First-principles data

When CsKPbTiO₄ (No. 146) is calculated with DFT (r2SCAN), the calculated density is 4.61 g/cc, the decomposition energy (negative if stable) is 18 meV atom⁻¹ and the E_coh is 4.82 eV per atom.

When AgScS₂ (No. 156) is calculated with DFT (r2SCAN), the ΔH_f is -1.43 eV per atom.

We ran r2SCAN+rVV10 on KLiO (No. 64) and found that its calculated density is 2.41 g/cc, its decomposition energy (negative if stable) is 7 meV atom⁻¹ and its E_coh is 3.40 eV per atom.

When Sr₂Hf₃O₈ (No. 12) is calculated with DFT (r2SCAN), the theoretical smallest direct band-gap energy E_g,dir is 5.07 eV.

We ran HSE06+D3 on AgHgI2 (P-1) and found that its theoretical band gap is 2.40 eV.

When Ti₁₀O₁₉(010) (No. 12) is calculated with DFT (r2SCAN), the specific surface energy is 0.81 J/m2.

When Pt₉Te₇ (No. 160) is calculated with r2SCAN+rVV10, the G is 27 GPa and the Young's modulus is 74 GPa.

We ran r2SCAN+U on Ba15BiCu8W8O48 (Pm) (remark: the magnetic order is undecided) and found that its magnetization M is 0.09 μ_B/atom.

We ran r2SCAN+rVV10 on a neutral Ga vacancy in K7Ga9S16 (P1) (Ga-rich) and found that its formation enthalpy is 0.50 eV.

We ran r2SCAN+U+rVV10 on NiV2F12 (P21) and found that its ΔH_f is -2.70 eV per atom.

We ran HSE06+D3 on PbThO₄ (No. 15) and found that its theoretical band gap is 3.15 eV.

When NbS2I2 (C2/m) is calculated with r2SCAN+D4, the calculated density is 4.62 g/cc.

We ran DFT (r2SCAN) on the (20-1) surface of monoclinic Dy2O3 (C2/m) and found that its specific surface energy is 0.95 J/m2.

When BaRh6SiAs3 (P-6m2) is calculated with DFT (r2SCAN), the calculated density is 9.57 g/cc, the decomposition energy (negative if stable) is 49 meV atom⁻¹, the E_coh is 5.08 eV per atom and the N(E_F) is 0.43 per eV per atom.

We ran hybrid DFT (HSE06) on Sr₃Ta₄O₁₃ (No. 4) and found that its theoretical smallest direct band-gap energy E_g,dir is 4.45 eV.

When Tl₇MoP₈O₁₆F₁₆ (No. 12) is calculated with r2SCAN+rVV10, the bulk modulus B_0 is 22 GPa.